We ran r2SCAN+rVV10 on Rb2SrInSb2 [Ibam] and found that its formation energy per atom is -0.66 eV atom⁻¹.